Hf3BSe3 (P21/m)
functional: GGA-PBEsol
heat of formation: -1.20 eV per atom

SbAs3Se8 (Cm)
functional: PET-MAD-S 1.6+D3(BJ) (machine-learned potential)
heat of formation: -0.11 eV per atom

Ti2Ni2GaBi (I-42d)
functional: SevenNet-l3i5 (machine-learned potential)
heat of formation: -0.40 eV per atom

K4IBrCl2F4 (Amm2)
functional: r2SCAN meta-GGA
heat of formation: -2.04 eV per atom

Ca-Pd-Cu compound Ca2Pd2Cu (Immm)
functional: r2SCAN meta-GGA
heat of formation: -0.58 eV per atom

Bi6Te7S (Cm)
functional: N12
remark: doubtful: it includes the strain energy of another functional's geometry
heat of formation: -0.16 eV per atom

ordered WSe1.5Te0.5 (Pm), sheet, 1 layer
functional: SOGGA
remark: doubtful: it includes the strain energy of another functional's geometry
heat of formation: -0.38 eV per atom

Cu3AgSn2S4Se2 (P1)
functional: TM
remark: doubtful: it includes the strain energy of another functional's geometry
heat of formation: -0.25 eV per atom

La-Ir-Ga compound La5IrGa2 (Pbam)
functional: rev-vdW-DF2
remark: doubtful: it includes the strain energy of another functional's geometry
heat of formation: -0.51 eV per atom

Pt-Cu-Zn compound Pt6Cu2Zn (Fmmm)
functional: GGA-PBEsol
heat of formation: -0.20 eV per atom

Hf-Zr-Ti-Sn compound Hf2ZrTi3Sn3 (Amm2)
functional: r²SCAN+SOC
heat of formation: -0.43 eV per atom

Zr-Pd-Pt-In compound Zr4PdPt3In8 (I4/mmm)
functional: HSE06 hybrid DFT
remark: doubtful: it includes the strain energy of another functional's geometry
heat of formation: -0.55 eV per atom

Cd2MgZn5Te8 (cadmium magnesium zinc telluride) (Cm)
functional: PET-OMat-S (machine-learned potential)
heat of formation: -0.51 eV per atom

KO3I (P21/m)
functional: WC
remark: doubtful: it includes the strain energy of another functional's geometry
heat of formation: -1.00 eV per atom
lab value: formation enthalpy = -508.2 kJ/mol, or -1.053 eV/atom (monoclinic, 298 K)

LaY5As3P3 (Cm)
functional: MS2
remark: doubtful: it includes the strain energy of another functional's geometry
heat of formation: -1.69 eV per atom

barium calcium tungsten oxide (Fm-3m)
functional: GGA-PBEsol
heat of formation: -2.90 eV per atom

La5Bi4Sb (lanthanum bismuth antimonide) (Immm)
functional: GGA-PBEsol
heat of formation: -1.10 eV per atom

CaPd3Au2 (P6/mmm)
functional: HSE06 hybrid DFT
heat of formation: -0.51 eV per atom

ScIn2CrO6 (R3)
functional: GGA-PBEsol
heat of formation: -2.17 eV per atom

ZrCo3Ni3Si6 (zirconium cobalt nickel silicide) (Cmm2)
functional: MACE-MPA-0 (machine-learned potential)
heat of formation: -0.58 eV per atom

Cd8SeS3Te4 (Pm)
functional: MS1
remark: doubtful: it includes the strain energy of another functional's geometry
heat of formation: -0.50 eV per atom

Cu4C4N4SeS3 (R3m)
functional: TPSS
remark: doubtful: it includes the strain energy of another functional's geometry
heat of formation: 0.20 eV per atom

Sr3PbSb2O (I4mm)
functional: r2SCAN meta-GGA
heat of formation: -1.51 eV per atom

Co5Ga4Ge (cobalt gallium germanide) (P4/mmm)
functional: GGA-PBEsol
heat of formation: -0.29 eV per atom

Sr-Pd-In-Ga compound Sr4Pd8In3Ga (Fmm2)
functional: PET-OMat-S (machine-learned potential)
heat of formation: -0.65 eV per atom

chalcopyrite cadmium silicon diarsenide
functional: HSE06 hybrid DFT
heat of formation: -0.21 eV per atom
lab value: formation enthalpy = -74.5 kJ/mol

NaCrF6 (sodium chromium fluoride) (Fm-3m)
functional: r²SCAN+rVV10
heat of formation: -2.61 eV per atom

SrCa3Au8Al4 (Imm2)
functional: r2SCAN meta-GGA
heat of formation: -0.70 eV per atom

CuMgP2O7 (C2/c)
functional: MACE-MPA-0 (machine-learned potential)
heat of formation: -2.22 eV per atom

La4Lu2IrTe2 (lanthanum lutetium iridium telluride) (Amm2)
functional: MACE-MPA-0 (machine-learned potential)
heat of formation: -0.80 eV per atom

W2ReS3Se3 (Cm), sheet, 1 layer
functional: r²SCAN+D3(BJ)-ATM
remark: doubtful: it includes the strain energy of another functional's geometry
heat of formation: -0.56 eV per atom

MgCd2Se3 (Imm2)
functional: N12
remark: doubtful: it includes the strain energy of another functional's geometry
heat of formation: -0.70 eV per atom